The band of the antisymmetric deformation of CH3 bonded to Si (4 modes per cell) at the reacting site after the step O-H* + SiMe3(OMe) → O-SiMe2(OMe)* + CH4 on amorphous SiO$_{2}$ surface with 4.1 OH groups per nm² (A$_{cell}$ = 1.5 nm²) was studied in rev-vdW-DF2 (remark: not checked against measurements; one small patch, and a learned potential made the glass; the product may have lower forms), where its per-cell infrared absorption intensity for light polarized normal to the surface equals 6.1 km/mol.